TiNb5Ge2 (Amm2) by r2SCAN → ρ 8.086 g/cm3, mean nearest-neighbour distance 2.750 Å, cell parameter a 4.703 Å, unit-cell parameter b 6.051 Å, lattice parameter c 9.492 Å, average bond length from Ti to its 11 closest atoms 2.891 Å
BaSr3Au4Sn4 intermetallic (No. 12) by PBEsol → ρ 8.407 g/cm3, mean nearest-neighbour distance 2.943 Å, cell parameter a 18.54 Å, unit-cell parameter b 4.780 Å, lattice parameter c 8.255 Å, angle between the a and c axes of the conventional cell 116.1 degrees
AsO (No. 2) by rVV10 → ρ 4.734 g/cm3, mean nearest-neighbour distance 1.901 Å, average bond length from O to its 2 closest atoms 1.901 Å
Au2Cu3AgIn8 (P1) by r2SCAN → ρ 9.246 g/cm3, mean nearest-neighbour distance 2.746 Å, cell parameter a 6.851 Å, unit-cell parameter b 6.945 Å, lattice parameter c 6.960 Å, average bond length from Ag to its 10 closest atoms 2.843 Å
Tl3Sb2AsTe6 (No. 12) by r2SCAN → ρ 7.089 g/cm3, mean nearest-neighbour distance 3.078 Å, cell parameter a 7.626 Å, unit-cell parameter b 13.19 Å, lattice parameter c 8.299 Å, angle between the a and c axes of the conventional cell 107.8 degrees
cesium gold sulfide (CsAuS2) (No. 127) by HSE06 → ρ 5.445 g/cm3, mean nearest-neighbour distance 2.666 Å, cell parameter a 8.189 Å, lattice parameter c 3.583 Å, average bond length from Cs to its 14 closest atoms 3.776 Å
BaSr3RhAu intermetallic (No. 25) by r2SCAN → ρ 5.432 g/cm3, mean nearest-neighbour distance 3.139 Å, cell parameter a 5.181 Å, unit-cell parameter b 5.424 Å, lattice parameter c 7.614 Å, average bond length from Sr to its 10 closest atoms 3.576 Å
TiNb2TaCo4Si4 (No. 25) by PBEsol → ρ 8.061 g/cm3, mean nearest-neighbour distance 2.540 Å, cell parameter a 3.490 Å, unit-cell parameter b 3.780 Å, lattice parameter c 11.91 Å, average bond length from Ti to its 12 closest atoms 2.648 Å
lutetium rhodium boride (Lu2Rh5B4) (No. 69) by r2SCAN → ρ 10.39 g/cm3, mean nearest-neighbour distance 2.268 Å, cell parameter a 5.389 Å, unit-cell parameter b 9.548 Å, lattice parameter c 11.27 Å, average bond length from Lu to its 21 closest atoms 3.150 Å
Ca6La3Al2GaN3 (No. 12) by PBEsol → ρ 3.888 g/cm3, mean nearest-neighbour distance 2.629 Å, cell parameter a 12.15 Å, unit-cell parameter b 6.823 Å, lattice parameter c 8.482 Å, angle between the a and c axes of the conventional cell 92.13 degrees
K4Pd2Te3Se (Cm) by HSE06 → ρ 4.233 g/cm3, mean nearest-neighbour distance 2.939 Å, cell parameter a 12.64 Å, unit-cell parameter b 3.966 Å, lattice parameter c 13.01 Å, angle between the a and c axes of the conventional cell 90.18 degrees
Fe4NiAl3 intermetallic (No. 65) by PBEsol → ρ 6.774 g/cm3, mean nearest-neighbour distance 2.415 Å, cell parameter a 5.600 Å, unit-cell parameter b 7.981 Å, lattice parameter c 3.982 Å, average bond length from Fe to its 8 closest atoms 2.436 Å
Ga2SbAs (Cm) by r2SCAN → ρ 5.424 g/cm3, mean nearest-neighbour distance 2.514 Å, cell parameter a 15.48 Å, unit-cell parameter b 4.162 Å, lattice parameter c 7.205 Å, angle between the a and c axes of the conventional cell 117.6 degrees
Zr2SiGeO8 (No. 119) by HSE06 → ρ 5.034 g/cm3, mean nearest-neighbour distance 1.755 Å, cell parameter a 6.662 Å, lattice parameter c 6.111 Å, average bond length from Zr to its 8 closest atoms 2.207 Å
ZnCu2Al2Te6 (P1) by r2SCAN → ρ 5.297 g/cm3, mean nearest-neighbour distance 2.573 Å, cell parameter a 7.265 Å, unit-cell parameter b 7.272 Å, lattice parameter c 8.043 Å, average bond length from Zn to its 4 closest atoms 2.644 Å
Cd2Sn4SeS5 (No. 38) by r2SCAN+rVV10 → ρ 5.484 g/cm3, mean nearest-neighbour distance 2.666 Å, cell parameter a 5.777 Å, unit-cell parameter b 5.777 Å, lattice parameter c 17.04 Å, average bond length from S to its 6 closest atoms 2.865 Å
Sr4Cu4Sb3As (I4mm) by r2SCAN → ρ 5.808 g/cm3, mean nearest-neighbour distance 2.822 Å, cell parameter a 6.452 Å, lattice parameter c 14.35 Å, average bond length from As to its 4 closest atoms 2.539 Å, average bond length from Sb to its 4 closest atoms 2.823 Å
Al4InAs2Sb3 (No. 8) by r2SCAN → ρ 4.401 g/cm3, mean nearest-neighbour distance 2.545 Å, cell parameter a 14.20 Å, unit-cell parameter b 4.291 Å, lattice parameter c 10.50 Å, angle between the a and c axes of the conventional cell 119.5 degrees
Cu12AlSn3 intermetallic (No. 187) by r2SCAN → ρ 8.756 g/cm3, mean nearest-neighbour distance 2.584 Å, cell parameter a 5.413 Å, lattice parameter c 8.564 Å, average bond length from Sn to its 12 closest atoms 2.711 Å, average bond length from Al to its 12 closest atoms 2.667 Å
magnesium palladium bismuth antimonide (Mg4Pd6BiSb) (No. 12) by r2SCAN → ρ 8.661 g/cm3, mean nearest-neighbour distance 2.729 Å, cell parameter a 13.74 Å, unit-cell parameter b 4.588 Å, lattice parameter c 7.948 Å, angle between the a and c axes of the conventional cell 125.3 degrees
Fe8InGaAl6 intermetallic (No. 69) by PBEsol → ρ 6.878 g/cm3, mean nearest-neighbour distance 2.465 Å, cell parameter a 5.765 Å, unit-cell parameter b 8.159 Å, lattice parameter c 16.28 Å, average bond length from Ga to its 8 closest atoms 2.493 Å
Sc4PN3 (No. 221) by r2SCAN → ρ 3.915 g/cm3, mean nearest-neighbour distance 2.376 Å, cell parameter a 4.751 Å, average bond length from N to its 6 closest atoms 2.376 Å, average bond length from P to its 6 closest atoms 2.376 Å
Al4AsP3 (Pm-3m) by r2SCAN → ρ 3.455 g/cm3, mean nearest-neighbour distance 2.549 Å, cell parameter a 5.099 Å, average bond length from As to its 6 closest atoms 2.549 Å, average bond length from P to its 6 closest atoms 2.549 Å
Ba5SrS4O2 (No. 12) by HSE06 → ρ 4.597 g/cm3, mean nearest-neighbour distance 2.882 Å, cell parameter a 7.527 Å, unit-cell parameter b 12.87 Å, lattice parameter c 7.524 Å, angle between the a and c axes of the conventional cell 112.2 degrees
Mg3Ta2TiOs6 intermetallic (No. 65) by r2SCAN → ρ 14.75 g/cm3, mean nearest-neighbour distance 2.683 Å, cell parameter a 4.432 Å, unit-cell parameter b 13.29 Å, lattice parameter c 6.212 Å, average bond length from Ta to its 8 closest atoms 2.683 Å
Cd3ZnHgSeTe4 (No. 6) by PBEsol → ρ 6.258 g/cm3, mean nearest-neighbour distance 2.695 Å, cell parameter a 7.746 Å, unit-cell parameter b 4.479 Å, lattice parameter c 18.43 Å, angle between the a and c axes of the conventional cell 98.12 degrees
manganese cobalt lead antimonide (Mn4Co8PbSb3) (No. 221) by r2SCAN → ρ 9.742 g/cm3, mean nearest-neighbour distance 2.570 Å, cell parameter a 5.994 Å, average bond length from Pb to its 8 closest atoms 2.646 Å, average bond length from Sb to its 8 closest atoms 2.579 Å
YNbN2O (No. 46) by PBEsol → ρ 6.120 g/cm3, mean nearest-neighbour distance 2.036 Å, cell parameter a 7.770 Å, unit-cell parameter b 5.595 Å, lattice parameter c 5.638 Å, average bond length from Nb to its 6 closest atoms 2.055 Å
WAu5ZnPd intermetallic (No. 42) by r2SCAN → ρ 16.81 g/cm3, mean nearest-neighbour distance 2.777 Å, average bond length from Pd to its 12 closest atoms 2.858 Å, average bond length from Zn to its 12 closest atoms 2.873 Å
Cr2CuC (Pmmn) by PBEsol → ρ 7.284 g/cm3, mean nearest-neighbour distance 2.032 Å, cell parameter a 2.727 Å, unit-cell parameter b 3.881 Å, lattice parameter c 7.734 Å, average bond length from C to its 6 closest atoms 1.923 Å
Cs4IrSO3 (No. 8) by PBEsol → ρ 5.312 g/cm3, mean nearest-neighbour distance 2.377 Å, cell parameter a 12.44 Å, unit-cell parameter b 5.555 Å, lattice parameter c 8.255 Å, angle between the a and c axes of the conventional cell 118.3 degrees
lithium barium bismuth antimonide (Li4Ba4Bi3Sb) (No. 107) by HSE06 → ρ 5.718 g/cm3, mean nearest-neighbour distance 3.129 Å, cell parameter a 7.080 Å, lattice parameter c 15.36 Å, average bond length from Bi to its 4 closest atoms 2.992 Å, average bond length from Sb to its 4 closest atoms 2.941 Å